Simulation summary

[rVV10] CuBi4Te7 (space group P-3m1), Sn substituting for Bi (site 2 of 2), 1 in 12: energy of substitution = 0.04 eV
[BEEF-vdW] Co2PdPt (space group P-1): net magnetic moment μ = 1.11 μB per atom
[rev-vdW-DF2] Hf4ZrS8Te2 (space group P3m1), As atom occupying a S lattice site (As_S) (site 2 of 8), sublattice concentration 1/24 (remark: doubtful: it includes the strain energy of another functional's geometry): energy of substitution = 2.78 eV
[HSE] MgNbRuAl (space group F-43m), neutral Mg-on-Ru antisite (Mg_Ru), cell size N_atoms = 32: calculated largest spacing between adjacent energy levels near the Fermi level = 0.255 eV, calculated HOMO-LUMO gap = 0.000 eV
[SevenNet-0 (machine-learned potential)] Co3CuO (space group Pm-3m): cell volume per atom = 11.1 Å^3/atom
[GGA-PBEsol] NbCoGe (space group F-43m): G_Hill = 105.3 GPa, Hill-averaged Young's modulus = 268.3 GPa, elastic stiffness coefficient c11 = 339.1 GPa, elastic stiffness coefficient c12 = 127.0 GPa, elastic stiffness coefficient c44 = 104.8 GPa
[r²SCAN] Pd2Au2Cu (space group C2/m), (1 1 0) surface, 3.5 Å thick film: calculated band gap = 0.00 eV
[r2SCAN+D3(BJ)] Cs2MoOBr5 (space group I4mm), (100) surface, 3.7 Å film: electron affinity χ = 4.19 eV